Computed values

rhombohedral AgHF₂ [R3̄m]; SevenNet-0 (machine-learned potential) (remark: without LO-TO splitting); highest-frequency Γ mode without LO–TO splitting 1111 cm⁻¹